compound & space group & system & method & remark & result \\
\hline
C$_2$H$_8$IN & C2/m & under 3 GPa & r²SCAN+D3(BJ) & - & lowest q = 0 optical phonon frequency ν$_{opt}$ (minus sign if imaginary) 31.16 cm⁻¹ \\
NbCrMo$_4$ & Cmmm & - & DFT (PBEsol) & - & lowest q = 0 optical phonon frequency ν$_{opt}$ (minus sign if imaginary) 174.9 cm⁻¹ \\
ordered In$_{0.875}$Ga$_{0.125}$P$_{0.625}$Sb$_{0.375}$ & R3m & - & DFT (PBEsol) & - & lowest q = 0 optical phonon frequency ν$_{opt}$ (minus sign if imaginary) 21.78 cm⁻¹ \\
Ca2LuCo7P3 & I-4m2 & - & DFT (PBEsol) & - & lowest q = 0 optical phonon frequency ν$_{opt}$ (minus sign if imaginary) 44.46 cm⁻¹ \\
C$_{18}$H$_{12}$N$_6$NiS$_4$ & P-1 & under 2 GPa & rVV10 & - & lowest q = 0 optical phonon frequency ν$_{opt}$ (minus sign if imaginary) 50.49 cm⁻¹ \\
MgSnPBi & I2$_1$2$_1$2$_1$ & - & PET-OMat-S (machine-learned potential) & - & lowest q = 0 optical phonon frequency ν$_{opt}$ (minus sign if imaginary) 54.36 cm⁻¹ \\
Co$_2$NiCu$_5$ & C2/m & - & EAM (force field) & - & lowest q = 0 optical phonon frequency ν$_{opt}$ (minus sign if imaginary) -75.12 cm⁻¹ \\
LiMgPtPb & F-43m & - & DFT (PBEsol) & - & lowest q = 0 optical phonon frequency ν$_{opt}$ (minus sign if imaginary) 98.05 cm⁻¹ \\
Na$_2$CuSbS$_4$ & I-42m & - & PET-MAD-S 1.6 (machine-learned potential) & - & lowest q = 0 optical phonon frequency ν$_{opt}$ (minus sign if imaginary) 75.05 cm⁻¹ \\
PtCo$_3$Al$_4$ & Im-3m & - & HSE06 hybrid DFT & doubtful & lowest q = 0 optical phonon frequency ν$_{opt}$ (minus sign if imaginary) 128.5 cm⁻¹ \\
Co2Pd2Ni3 & R3m & - & EAM (force field) & - & lowest q = 0 optical phonon frequency ν$_{opt}$ (minus sign if imaginary) 49.64 cm⁻¹ \\
LaRh$_2$P & Cmmm & - & MACE-MPA-0 (machine-learned potential) & - & lowest q = 0 optical phonon frequency ν$_{opt}$ (minus sign if imaginary) 70.38 cm⁻¹ \\
UWN$_4$ & P4/mmm & ε$_{biax}$ = +1% in the (001) plane & DFT (PBEsol) & - & lowest q = 0 optical phonon frequency ν$_{opt}$ (minus sign if imaginary) -512.8 cm⁻¹ \\
VRu7 & P-6m2 & - & SevenNet-l3i5 (machine-learned potential) & - & lowest q = 0 optical phonon frequency ν$_{opt}$ (minus sign if imaginary) -47.23 cm⁻¹ \\
Ti3Pd2Ni2P4 & Pm & - & MACE-MPA-0 (machine-learned potential) & - & lowest q = 0 optical phonon frequency ν$_{opt}$ (minus sign if imaginary) 93.65 cm⁻¹ \\
Pt$_2$CoNi$_9$ & P4/mmm & - & MACE-MPA-0 (machine-learned potential) & - & lowest q = 0 optical phonon frequency ν$_{opt}$ (minus sign if imaginary) 83.62 cm⁻¹ \\
NbSiC$_2$ & R3m & - & r²SCAN+rVV10 & - & lowest q = 0 optical phonon frequency ν$_{opt}$ (minus sign if imaginary) -46.79 cm⁻¹ \\
Sr$_2$PdLi & P4/mmm & - & PET-MAD-S 1.6 (machine-learned potential) & - & lowest q = 0 optical phonon frequency ν$_{opt}$ (minus sign if imaginary) 58.63 cm⁻¹ \\
La3NbO7 & Pnma & +2.4% biaxial strain in the (100) plane & r2SCAN meta-GGA & - & lowest q = 0 optical phonon frequency ν$_{opt}$ (minus sign if imaginary) 54.41 cm⁻¹; mean high-frequency relative permittivity 4.534; long-wavelength index of refraction (isotropic average) 2.129 \\
AgInOS & P2$_1$/c & - & MACE-MPA-0 (machine-learned potential) & doubtful & lowest q = 0 optical phonon frequency ν$_{opt}$ (minus sign if imaginary) 23.67 cm⁻¹ \\
Sb2S2Se & Immm & - & DFT-LDA & - & lowest q = 0 optical phonon frequency ν$_{opt}$ (minus sign if imaginary) -57.08 cm⁻¹ \\
UReB3 & P63/mmc & +2.4% uniaxial strain along [11-20], other dimensions held & r2SCAN meta-GGA & - & lowest q = 0 optical phonon frequency ν$_{opt}$ (minus sign if imaginary) 118.4 cm⁻¹ \\
ZrSc2Ti3Sn3 & Amm2 & - & PET-MAD-S 1.6 (machine-learned potential) & doubtful: it relaxed to a cell whose proportions differ from the given one's by over 8% & lowest q = 0 optical phonon frequency ν$_{opt}$ (minus sign if imaginary) 87.99 cm⁻¹ \\
Pt$_5$Ni$_7$ & Pmmm & - & MEAM (force field) & - & lowest q = 0 optical phonon frequency ν$_{opt}$ (minus sign if imaginary) 77.84 cm⁻¹ \\
HfWAg & P4/nmm & - & HSE06 hybrid DFT & - & lowest q = 0 optical phonon frequency ν$_{opt}$ (minus sign if imaginary) 76.76 cm⁻¹ \\
Nb$_2$ZnAl$_3$ & R-3m & - & DFT (PBEsol) & - & lowest q = 0 optical phonon frequency ν$_{opt}$ (minus sign if imaginary) 113.5 cm⁻¹ \\
RbAgSiBr$_6$ & P312 & - & SevenNet-0+D3(BJ) (machine-learned potential) & - & lowest q = 0 optical phonon frequency ν$_{opt}$ (minus sign if imaginary) -25.11 cm⁻¹ \\
Nb2Ir2GaBi & I-42d & - & HSE12s & - & lowest q = 0 optical phonon frequency ν$_{opt}$ (minus sign if imaginary) 87.88 cm⁻¹ \\
Li3AcBi2 & P-3m1 & - & SevenNet-l3i5 (machine-learned potential) & - & lowest q = 0 optical phonon frequency ν$_{opt}$ (minus sign if imaginary) 42.99 cm⁻¹ \\
Na$_2$Li$_4$Ac$_2$BiSb$_3$ & Cm & - & PET-MAD-S 1.6 (machine-learned potential) & - & lowest q = 0 optical phonon frequency ν$_{opt}$ (minus sign if imaginary) 54.09 cm⁻¹ \\
MgCdZn2O4 & I-4m2 & - & MACE-MPA-0 (machine-learned potential) & - & lowest q = 0 optical phonon frequency ν$_{opt}$ (minus sign if imaginary) 99.36 cm⁻¹ \\
NaPtO$_6$I & P312 & - & MACE-MPA-0 (machine-learned potential) & - & lowest q = 0 optical phonon frequency ν$_{opt}$ (minus sign if imaginary) 131.1 cm⁻¹ \\